Computed values

Formula	Space group	System	Theory	Remark	Result
monoclinic BaGeSe2	Cc	-	r2SCAN+rVV10	-	E_form -1.3 eV/atom
rhombohedral Li2MgGa(0001) surface	R-3m	-	r²SCAN	-	specific surface energy 0.5 J m-2
Li2BaTb3ScTe6	R3m	-	r²SCAN	-	volume 29 Å³ per atom
orthorhombic Ag2SiS3(010) surface	Imm2	-	r2SCAN+rVV10	-	specific surface energy 0.4 J m-2
trigonal GaAlSi2As2	P3m1	-	r²SCAN	-	electronic contribution to the dielectric constant from r2SCAN 10.58
monoclinic Ca2LaTaO6	P21	-	r²SCAN	-	E_form -3.5 eV/atom
monoclinic Na11Bi5O11	Cm	-	r2SCAN+rVV10	-	E_form -1.4 eV/atom
tetragonal BeAl2SiAs4(110) surface	I-4	-	r²SCAN	may be polar	specific surface energy 1.0 J m-2
cubic RhPTe	P213	-	HSE	-	calculated E_g (direct) 1.68 eV
tetragonal Bi5Ga2O5F6	P4/mmm	-	r²SCAN	-	volume 15 Å³ per atom
CsInSi7Te12	P1	temperature: 300	r²SCAN	-	r2SCAN-BTE phonon thermal conductivity at room temperature, maximised over all directions 0.19 W/(m K); Tr(κ_L)/3 of the isotopically pure material at room temperature (BTE, r2SCAN functional) 0.18 W/(m K); proportion of heat-carrying phonon scattering due to four-phonon interactions in an r2SCAN BTE calculation at room temperature 29.5 %; phonon mean free path at 50% cumulative lattice thermal conductivity at room temperature (BTE, r2SCAN) 7.5 nm; lattice contribution to the thermal conductivity along a at room temperature (Boltzmann transport, r2SCAN functional) 0.16 W/(m K); component of the lattice thermal conductivity tensor along b at room temperature (DFT-r2SCAN, BTE) 0.18 W/(m K)
weberite-type Ca2Sb2O7	-	-	G0W0 from r2SCAN (with r2SCAN's spin-orbit coupling added)	-	calculated lowest direct G₀W₀ quasiparticle gap including SOC 4.94 eV; smallest vertical gap minus band gap by single-shot GW including spin-orbit effects 0.29 eV
cubic CuSb2(211) surface	Fm-3m	-	r2SCAN+rVV10	-	specific surface energy 0.5 J m-2
monoclinic TiWO4	C2/m	-	r2SCAN+rVV10	-	bulk modulus 241 GPa
rhombohedral Mg2AlNbO6	R3	temperature: 300, grain: 20	r²SCAN	-	r2SCAN-BTE phonon thermal conductivity at room temperature, maximised over all directions 8.79 W/(m K); Tr(κ_L)/3 of the isotopically pure material at room temperature (BTE, r2SCAN functional) 8.38 W/(m K); proportion of heat-carrying phonon scattering due to four-phonon interactions in an r2SCAN BTE calculation at room temperature 4.0 %; phonon mean free path at 50% cumulative lattice thermal conductivity at room temperature (BTE, r2SCAN) 54.8 nm; lattice contribution to the thermal conductivity along a at room temperature (Boltzmann transport, r2SCAN functional) 8.79 W/(m K); component of the lattice thermal conductivity tensor along b at room temperature (DFT-r2SCAN, BTE) 8.79 W/(m K)
GeB3	Imma	-	r2SCAN with the gap of HSE06, with independent particles	-	maximum principal index of refraction at λ = 1550 nm 3.38
triclinic Li3Ni7TiO11	P1	-	r²SCAN	-	maximum on-site magnetic moment 1.58 μB; volume magnetization μ_0M 0.00 T; FM stabilisation energy against the most favourable competing order -70 meV per magnetic atom
orthorhombic Y2Bi12O14(TeO3)4TeSe2	Fmm2	-	r2SCAN+rVV10	-	E_form -1.5 eV/atom
cubic Ca3AlO	Pm-3m	-	GGA-PBEsol	-	net spin moment 0.1 μB per atom
monoclinic LiZnBS3	Cc	-	r²SCAN	-	net spin moment 0.0 μB per atom
tetragonal FeCoBeAl	P4mm	-	r²SCAN	-	calculated E_gap 0.0 eV
tetragonal FeNi2	I41/amd	-	phonons alone in PBEsol, with the spins held in order, at 300 K	-	phonon-limited electron mean free path at room temperature 65.4 nm; phonon-limited electrical resistivity at room temperature 2.33 uOhm cm
Li13Cr3Mn2Si10HF10	P4mm	(112) surface, no spin	r²SCAN	may be polar	specific surface energy 1.0 J m-2
Be2In2Al2SeS7	P1	-	G0W0 with spin-orbit coupling	-	calculated E_gap 3.9 eV